Simulation summary

[DFT-r2SCAN] Ti2PdAuAl2 (P-6m2): Curie point temperature = 115 K, mean-field ordering temperature = 223 K, Curie-Weiss temperature θCW = 223 K
[DFT-r2SCAN] hexagonal Sc6FeS2 (scandium iron sulfide) (#189): Curie point temperature = 287 K, mean-field ordering temperature = 435 K, Curie-Weiss temperature θCW = 435 K, magnon bandwidth = 244 meV, magnon stiffness = 676 meV Å², Aex = 2.8 pJ/m
[DFT-r2SCAN] rhombohedral Rb2BaCr3F12 (rubidium barium chromium fluoride) (#166): Curie point temperature = 92 K, mean-field ordering temperature = 180 K, Curie-Weiss temperature θCW = 180 K, magnon bandwidth = 42 meV, magnon stiffness = 26 meV Å², Aex = 0.36 pJ/m
[DFT-r2SCAN] hexagonal Sc3Hf3MnSb2 (scandium hafnium manganese antimonide) (#189): Curie point temperature = 256 K, mean-field ordering temperature = 456 K, Curie-Weiss temperature θCW = 456 K, magnon bandwidth = 179 meV, magnon stiffness = 389 meV Å², Aex = 1.9 pJ/m
[DFT-r2SCAN] tetragonal Sc5Ga2Sb (scandium gallium antimonide) (#140): Curie point temperature = 193 K, mean-field ordering temperature = 215 K, Curie-Weiss temperature θCW = 215 K, magnon bandwidth = 66 meV
[DFT-r2SCAN] tetragonal Sr2ZrIrO6 (strontium zirconium iridium oxide) (#87): Curie point temperature = 233 K, magnon stiffness = 631 meV Å², Aex = 1.9 pJ/m
[DFT-r2SCAN] linzhiite (FeSi2): Curie point temperature = 19 K, mean-field ordering temperature = 21 K, Curie-Weiss temperature θCW = 21 K, magnon bandwidth = 133 meV
[DFT-r2SCAN] tetragonal BaCu4O4 (barium copper oxide) (#125): Curie point temperature = 168 K, magnon stiffness = 209 meV Å², Aex = 1.3 pJ/m
[DFT-r2SCAN] tetragonal Ti-V-Mn compound TiVMn2 (#123): Curie point temperature = 1970 K, mean-field ordering temperature = 2890 K, Curie-Weiss temperature θCW = -3900 K, magnon bandwidth = 1090 meV, magnon stiffness = 4420 meV Å², Aex = 36 pJ/m
[DFT-r2SCAN] perovskite-type LaRh3B: Curie point temperature = 115 K
[DFT-r2SCAN] La2Y3Si4 (P21/c): Curie point temperature = 51 K, magnon stiffness = 612 meV Å², Aex = 1.2 pJ/m
[DFT-r2SCAN] Hf2Fe2Al (Cmmm): Curie point temperature = 796 K, mean-field ordering temperature = 1330 K, Curie-Weiss temperature θCW = 1330 K, magnon bandwidth = 828 meV, magnon stiffness = 446 meV Å², Aex = 7.0 pJ/m
[DFT-r2SCAN] tetragonal Ti4MnSb2 (titanium manganese antimonide) (#140): Curie point temperature = 494 K
[DFT-r2SCAN] LaYGa (Pnma): Curie point temperature = 229 K, mean-field ordering temperature = 347 K, Curie-Weiss temperature θCW = 347 K, magnon bandwidth = 534 meV
[DFT-r2SCAN] orthorhombic Ti-Au-In compound TiAu4In (#47): Curie point temperature = 64 K, mean-field ordering temperature = 143 K, magnon bandwidth = 198 meV
[DFT-r2SCAN] Sr3GaTi2O9 (P-3m1): Curie point temperature = 46 K
[DFT-r2SCAN] cubic Ba2ThIrO6 (barium thorium iridium oxide) (#225): Curie point temperature = 213 K, magnon stiffness = 616 meV Å², Aex = 1.6 pJ/m
[DFT-r2SCAN] trigonal Ba3Fe2SnO9 (barium iron tin oxide) (#164): Curie point temperature = 321 K, magnon stiffness = 111 meV Å², Aex = 1.8 pJ/m
[DFT-r2SCAN] tetragonal Ti-Nb-Pt compound TiNbPt2 (#123): Curie point temperature = 67 K
[DFT-r2SCAN] trigonal CaScIrO6 (calcium scandium iridium oxide) (#163): Curie point temperature = 118 K, magnon stiffness = 100 meV Å², Aex = 0.68 pJ/m
[DFT-r2SCAN] orthorhombic V2Ru3Si (vanadium ruthenium silicide) (#65): Curie point temperature = 188 K, magnon stiffness = 217 meV Å², Aex = 1.8 pJ/m
[DFT-r2SCAN] Ca2MgIr2 (C2/c): Curie point temperature = 62 K, magnon stiffness = 777 meV Å², Aex = 1.4 pJ/m
[DFT-r2SCAN] rhombohedral Ca4IrO6 (calcium iridium oxide) (#167): Curie point temperature = 41 K, mean-field ordering temperature = 53 K, Curie-Weiss temperature θCW = 53 K, magnon bandwidth = 48 meV, magnon stiffness = 143 meV Å², Aex = 0.41 pJ/m
[DFT-r2SCAN] rhombohedral NiCoPd2Te6 (nickel cobalt palladium telluride) (#146): Curie point temperature = 101 K, mean-field ordering temperature = 141 K, magnon bandwidth = 60 meV